Simulation summary

MgZnO2 (space group P4/mmm), -1.6% uniaxial strain along [110] | DFT (PBE) | average volume per atom: 9.9 Å3/atom